First-principles data

PET-OMat-S (machine-learned potential) run on Sn2MnTiSr6O14 [Amm2] (remark: doubtful: the cell and its end members may not have kept one structure) finished: energy of mixing from Sr3MnSnO7 and Sr3TiSnO7 in the I4mm structure = -3.555 meV/atom